compound & symmetry & case & functional & RPA-corrected gold vacancy formation energy [eV] \\
\hline
BaSrAuSi3 & Fmmm, #69 & neutral vacant Au site & r2SCAN with the RPA's correction & 2.11 \\